tetragonal molybdenum silicide (MoSi2) in I4/mmm, C11b phase, under uniaxial tensile stress along [110] by DFT-r2SCAN (remark: past the first instability in r2SCAN) → distance between the Mo-Si neighbours that the load stretches most (at 12.5% tensile strain) 2.847 Å, distance between the Mo-Si neighbours that the load stretches most (at 15% tensile strain) 2.897 Å, distance between the Mo-Si neighbours that the load stretches most (at 17.5% tensile strain) 2.948 Å, distance between the Mo-Si neighbours that the load stretches most (at 20% tensile strain) 3.000 Å, distance between the Mo-Si neighbours that the load stretches most (at 22.5% tensile strain) 3.051 Å, distance between the Mo-Si neighbours that the load stretches most (at 25% tensile strain) 3.102 Å